First-principles data

When a (010) slab of Fe3Si4 (space group C2/m) (9.0 Å slab) is calculated with r2SCAN meta-GGA, the γ_surf is 1.8 J/m^2.

We ran BLYP on a (001) slab of Ti4In2C (space group I41/amd) (6.4 Å slab) (remark: doubtful: it includes the strain energy of another functional's geometry) and found that its γ_surf is 0.7 J/m^2.

When a (100) slab of GaAlBAs3 (space group Imm2) (9.4 Å slab) is calculated with MACE-MPA-0 (machine-learned potential), the γ_surf is 0.5 J/m^2.

When a (100) slab of PbCdSnTe3 (space group Imm2) (6.6 Å slab) is calculated with r2SCAN meta-GGA, the γ_surf is 0.5 J/m^2.

We ran r2SCAN meta-GGA on a (100) slab of IrIn2O6 (space group Pnnm) (10.0 Å slab) and found that its γ_surf is 0.8 J/m^2.

We ran PET-MAD-S 1.6 (machine-learned potential) on a (001) slab of RbTlAu2I4 (space group I222) (4.3 Å slab) and found that its γ_surf is 0.1 J/m^2.

When the (0001) surface of Pd3In (space group P63/mmc) (9.1 Å film) is calculated with MACE-MPA-0 (machine-learned potential), the γ_surf is 1.2 J/m^2.

We ran r2SCAN meta-GGA on the (100) surface of TaNb2O6 (space group P42/mnm) (9.8 Å film) and found that its γ_surf is 1.1 J/m^2.

When a (100) slab of BaMnN3 (space group Cmcm) (4.2 Å slab) is calculated with DFT (PBEsol), the γ_surf is 1.0 J/m^2.

When a (110) slab of HfZrTi2N4 (space group P4mm) (6.6 Å slab) is calculated with r2SCAN meta-GGA, the γ_surf is 1.4 J/m^2.

When a (001) slab of Nb2W8Mo (space group C2/m) (20.5 Å slab) is calculated with vdW-DF3-opt2 (remark: doubtful: it includes the strain energy of another functional's geometry), the γ_surf is 3.8 J/m^2.

When a (001) slab of EuIn2Ir4Ge4 (space group I-42m) (8.7 Å slab) is calculated with SevenNet-0 (machine-learned potential), the γ_surf is 0.8 J/m^2.